Computed values

triclinic C₁₈H₁₀Cl₂ in P-1, 3 GPa | rVV10 (remark: doubtful) | electron band mass 4.62 m_e
rhombohedral FrRb₂Ag₃Sb₂ in R-3m | BEEF-vdW | E_f -0.37 eV atom⁻¹